With GGA-PBEsol, we obtain for HfFe4Zr (F-43m) (on the lattice of HfFe4Pd) a density of states within about 0.2 eV of the Fermi level of 1.097 states/eV per atom, a spin polarisation near the Fermi level of -16.17 %, a shear modulus (Hill average) of 78.57 GPa, a Young's modulus (Hill average) of 207.7 GPa, an elastic constant C11 of 273.6 GPa and an elastic constant C12 of 154.4 GPa.
Calculations on NbPt3 (Pm-3m) (+1.5% uniaxial strain along [001]) with r2SCAN+SOC yield a density of states within about 0.2 eV of the Fermi level of 1.300 states/eV per atom, a mean Fermi velocity of 2.343 10⁵ m/s, an energy relative to the unstrained cell of 2.045 meV/atom and a uniaxial stress, positive in tension of 2.853 GPa.
With SCAN, we obtain for B4V (#71) (fixed NbB4 cell) a density of states within about 0.2 eV of the Fermi level of 0.373 states/eV per atom.
Calculations on CMgZr3 (#221) with r²SCAN yield a density of states within about 0.2 eV of the Fermi level of 0.473 states/eV per atom, a shear modulus (Hill average) of 89.96 GPa, a Young's modulus (Hill average) of 217.7 GPa, an elastic constant C11 of 265.3 GPa, an elastic constant C12 of 54.87 GPa and an elastic constant C44 of 81.01 GPa.
Calculations on Ca2LuWO6 (C2/m) with r²SCAN yield a density of states within about 0.2 eV of the Fermi level of 0.456 states/eV per atom.
Calculations on CuMn4Ti5 (#123) with vdW-DF-cx yield a density of states within about 0.2 eV of the Fermi level of 1.043 states/eV per atom.
Calculations on InNi4 (#74) with TASK yield a density of states within about 0.2 eV of the Fermi level of 0.823 states/eV per atom, a spin polarisation near the Fermi level of -51.82 % and a largest spin moment on one atom of 0.508 μB.
Calculations on TaIrCu4 (F-43m) with WC yield a density of states within about 0.2 eV of the Fermi level of 0.248 states/eV per atom.
With LDA+SOC, we obtain for bcc tantalum a density of states within about 0.2 eV of the Fermi level of 1.431 states/eV per atom and a mean Fermi velocity of 5.729 10⁵ m/s.
Calculations on AuCa2Pt (#38) with WC yield a density of states within about 0.2 eV of the Fermi level of 0.349 states/eV per atom and a mean Fermi velocity of 6.790 10⁵ m/s.
Calculations on Ga2HfO2Ti5 (#38) with vdW-DF-cx yield a density of states within about 0.2 eV of the Fermi level of 0.642 states/eV per atom.
With HSE, we obtain for Ag3BaMg2 (#123) (remark: doubtful) a density of states within about 0.2 eV of the Fermi level of 0.418 states/eV per atom.
With GGA-PBEsol, we obtain for CuPdPtRu (#216) a density of states within about 0.2 eV of the Fermi level of 1.236 states/eV per atom, a mean Fermi velocity of 2.325 10⁵ m/s, a spin polarisation near the Fermi level of -19.40 % and a largest spin moment on one atom of 1.341 μB.
With r²SCAN, we obtain for Cu3S4Zr (#215) a density of states within about 0.2 eV of the Fermi level of 1.047 states/eV per atom, a shear modulus (Hill average) of 17.09 GPa, a Young's modulus (Hill average) of 43.78 GPa, an elastic constant C11 of 78.15 GPa, an elastic constant C12 of 10.87 GPa and an elastic constant C44 of 10.47 GPa.
Calculations on BiNa2S6Ta (#148) with LDA yield a density of states within about 0.2 eV of the Fermi level of 0.642 states/eV per atom.
With HSE, we obtain for fcc platinum (-1.2% uniaxial strain parallel to [001]) (remark: doubtful: the run may have ended in a false, metastable or unconverged electronic or spin state) a density of states within about 0.2 eV of the Fermi level of 1.381 states/eV per atom and a mean Fermi velocity of 6.635 10⁵ m/s.
With r²SCAN, we obtain for Nb2Ti (#63) (biaxial ε∥ = -2%, (100) plane) a density of states within about 0.2 eV of the Fermi level of 1.355 states/eV per atom, an energy relative to the unstrained cell of 8.653 meV/atom and a mean in-plane stress, positive in tension of -3.997 GPa.
With r2SCAN+SOC, we obtain for Ir7Zr (#225) a density of states within about 0.2 eV of the Fermi level of 0.724 states/eV per atom.
With rev-vdW-DF2, we obtain for Br3H3Ti2 (#38) a density of states within about 0.2 eV of the Fermi level of 0.390 states/eV per atom, a spin polarisation near the Fermi level of 48.79 % and a largest spin moment on one atom of 0.233 μB.
With r²SCAN, we obtain for Co2Mg3Y2 (#12) a density of states within about 0.2 eV of the Fermi level of 0.677 states/eV per atom.
With r2SCAN+SOC, we obtain for Hf3N4Sc2 (#164) a density of states within about 0.2 eV of the Fermi level of 0.276 states/eV per atom.
With AM05, we obtain for Hf3TaTi4 (#123) a density of states within about 0.2 eV of the Fermi level of 1.539 states/eV per atom.
Calculations on AuC2Pd5 (#5) (fixed NiPd5C2 cell) with r2SCAN+rVV10 yield a density of states within about 0.2 eV of the Fermi level of 0.297 states/eV per atom.
With revTPSS, we obtain for AlCo2Si2 (#164) a density of states within about 0.2 eV of the Fermi level of 0.293 states/eV per atom.